compound & space group & system & theory & remark & substitution energy [eV] \\
\hline
wurtz-kesterite Ag$_{2}$ZnSiS$_{4}$ & - & Cl substituting for S ($\mathrm{Cl_{S}}$) (site 2 of 4), 1 in 16 & PET-OMat-S (machine-learned potential) & - & 0.1 \\
hexagonal gallium monotelluride & - & Cl substituting for Ga ($\mathrm{Cl_{Ga}}$), 1 in 16 & rev-vdW-DF2 & doubtful: it includes the strain energy of another functional's geometry & 0.6 \\
Ni$_{3}$CuAl$_{4}$ & Im$\bar{3}$m, no. 229 & Cd substituting for Al ($\mathrm{Cd_{Al}}$), 1 in 16 & GGA-PBEsol & doubtful & 1.5 \\
Mg$_{9}$InSn$_{2}$ & P4/mmm, no. 123 & Zn substituting for In ($\mathrm{Zn_{In}}$), 1 in 4 & GGA-PBEsol & - & 0.4 \\
K2LiScCl6 & I4/m & Tl substituting for K, 1 in 10 & r2SCAN+rVV10 & - & 2.2 \\
pyrite-type magnesium dioxide & - & Ag substituting for Mg ($\mathrm{Ag_{Mg}}$), 1 in 16 & AM05 & doubtful: it includes the strain energy of another functional's geometry & 6.3 \\
BaCF & C2/m, no. 12 & B substituting for C ($\mathrm{B_{C}}$), 1 in 8 & r2SCAN+D4 & - & 2.4 \\
Mg$_{3}$Pd$_{2}$Ag$_{3}$ & P$\bar{6}$2m, no. 189 & Mn substituting for Mg ($\mathrm{Mn_{Mg}}$), 1 in 9 & GGA-PBEsol & - & 1.3 \\
Ba2BiTaO6 & R-3 & In substituting for Bi, 1 in 4 & GGA-PBEsol & - & -1.3 \\
HfNiSi$_{2}$ & P4/nmm, no. 129 & Pt substituting for Ni ($\mathrm{Pt_{Ni}}$), 1 in 8 & r2SCAN+rVV10 & - & 0.0 \\
NaAgTl$_{2}$F$_{6}$ & R3, no. 146 & Br substituting for F ($\mathrm{Br_{F}}$) (2-fold site), 1 in 18 & GGA-PBEsol & - & 1.6 \\
HfZr4TiN6 & P3m1 & Mo substituting for Zr (site 1 of 4), 1 in 16 & r2SCAN+rVV10+SOC & - & 3.3 \\
AgHgSBr & Pmma & As substituting for S, 1 in 8 & PET-OMAD-S (machine-learned potential) & - & 1.1 \\
MAX-phase Ti$_{2}$GaC & - & P substituting for C ($\mathrm{P_{C}}$), 1 in 8 & GGA-PBEsol & - & 1.0 \\
MgNiSi & P4/nmm, no. 129 & Cu substituting for Ni ($\mathrm{Cu_{Ni}}$), 1 in 8 & r²SCAN & - & 0.7 \\
Y$_{2}$Sn$_{3}$Sb & I4$_{1}$/amd, no. 141 & Al substituting for Sn ($\mathrm{Al_{Sn}}$) (12-fold site), 1 in 12 & GGA-PBEsol & - & 0.7 \\
CaV$_{3}$Sb$_{4}$ & Fmmm, no. 69 & Sn substituting for Sb ($\mathrm{Sn_{Sb}}$) (6-fold site), 1 in 16 & GGA-PBEsol & - & -0.2 \\
diantimony triselenide & P2$_{1}$/m, no. 11 & Br substituting for Se ($\mathrm{Br_{Se}}$) (site 3 of 3), 1 in 24 & GGA-PBEsol & doubtful & -0.4 \\
Cd$_{3}$Zn$_{2}$Se$_{2}$Te$_{3}$ & Cm, no. 8 & In substituting for Cd ($\mathrm{In_{Cd}}$) (next to 4 Se), 1 in 9 & r2SCAN+D4 & doubtful: it includes the strain energy of another functional's geometry & 1.0 \\
Mg$_{2}$CdZnSe$_{4}$ & P3m1, no. 156 & Sb substituting for Cd ($\mathrm{Sb_{Cd}}$), 1 in 4 & PBEsol+D3 & doubtful: it includes the strain energy of another functional's geometry & 2.6 \\
Mg$_{3}$YCu$_{8}$ & Cm, no. 8 & Mn substituting for Cu ($\mathrm{Mn_{Cu}}$) (site 1 of 4), 1 in 24 & PET-OMat-S (machine-learned potential) & - & 0.8 \\
TiNi$_{2}$ZnAl$_{4}$ & I4/mmm, no. 139 & vanadium substituting for Ti, 1 in 4 & DFT-LDA & doubtful: it includes the strain energy of another functional's geometry & 0.6 \\
In$_{3}$S$_{4}$ & I4$_{1}$/amd, no. 141 & W substituting for In ($\mathrm{W_{In}}$) (6-fold site), 1 in 12 & GGA-PBEsol & - & 0.2 \\
epsilon-trinickel nitride & - & Al substituting for Ni ($\mathrm{Al_{Ni}}$), 1 in 18 & r2SCAN+rVV10 & doubtful: it includes the strain energy of another functional's geometry & -0.8 \\
NbGaF6 & P312 & W substituting for Nb, 1 in 6 & HSE & doubtful: it includes the strain energy of another functional's geometry & 4.3 \\
Sr$_{2}$Bi$_{2}$O$_{5}$ & P2$_{1}$/m, no. 11 & Ge substituting for Bi ($\mathrm{Ge_{Bi}}$) (site 2 of 2), 1 in 8 & optB88-vdW & doubtful: it includes the strain energy of another functional's geometry & -0.6 \\
magnesium orthogermanate & Fd$\bar{3}$m, no. 227 & Cd substituting for Mg ($\mathrm{Cd_{Mg}}$), 1 in 16 & r²SCAN & doubtful & 4.3 \\
Ta6WMo5 & C2/m & V substituting for Mo (site 3 of 3), 1 in 10 & GGA-PBEsol & - & 0.5 \\
LiBa2RuO6 & R-3m & Ca substituting for Li, 1 in 4 & SevenNet-l3i5 (machine-learned potential) & - & -2.7 \\
V5RuGe2 & P-4m2 & Fe substituting for Ru, 1 in 4 & OFR2 & doubtful: it includes the strain energy of another functional's geometry & 0.6 \\
sodium yttrium diphosphate & P2$_{1}$, no. 4 & Si substituting for P ($\mathrm{Si_{P}}$) (site 1 of 2), 1 in 8 & GGA-PBEsol & - & 1.5 \\
LaPd8Cu4 & C2/m & Au substituting for Pd (12-fold site), 1 in 16 & GGA-PBEsol & - & -0.2 \\